Simulation summary

When a surface Cu atom (bonded to 9 Cu, and to 2 Co of the adsorbate; level with the adsorbate-free surface's top heavy atom) beside intact adsorbed Co2(CO)8 on uncovered (111) face of copper (adsorbed at an areal density of 1.14/nm²) is calculated with r2SCAN ΔSCF on r2SCAN+rVV10 geometries (remark: its lab check passed, but had no case like this; at best metastable, as a reacted form is lower), the BE(Cu 2p3/2) relative to the Fermi edge with single-line experimental calibration is 932.75 eV, the ΔE_B(Cu 2p3/2) relative to the substrate line is -0.05 eV, the Cu 2p3/2 CLS in the initial-state approximation, relative to the substrate peak is -0.15 eV and the screening component of the substrate-referenced copper 2p3/2 binding-energy shift is 0.10 eV.